HSE06 hybrid DFT gives the (10-10) facet of hexagonal Y3PdAl3Si2 (space group P-62m) (t_film = 17.8 Å) a density of states within about 0.2 eV of the Fermi level of 0.283 states/eV per atom.

r2SCAN meta-GGA gives an aluminum atom occupying a gallium lattice site (site 1 of 2) in orthorhombic Sr2AgGa3 (space group Fmmm) (1 in every 18 substituted) a lattice constant a of 8.701 Å, a lattice constant b of 9.075 Å, a lattice constant c of 15.66 Å, a mean distance from the doped site to its 3 nearest neighbours of 2.569 Å and a change in volume per atom of 0.336 %.